DFT results

Within r2SCAN ΔSCF on r2SCAN+rVV10 geometries, a C atom (in C2H5S; bonded to 3 H and C) of the adsorbed product of the step OH* + EtSH → SEt* + H2O on hydroxylated α-Al$_2$O$_3$(0001) surface with 15.3 bridging OH groups per nm² (surface coverage 0.73 nm⁻²) (remark: not checked against measurements; the product may have lower forms) is found to have a C 1s binding energy shift relative to C bonded to 3 H and C in gas-phase ethanethiol of -1.73 eV, an initial-state part of the C 1s shift (relative to C bonded to 3 H and C in gaseous EtSH) of -0.71 eV and a final-state (screening) part of the C 1s shift (relative to C bonded to 3 H and C in gaseous EtSH) of -1.02 eV.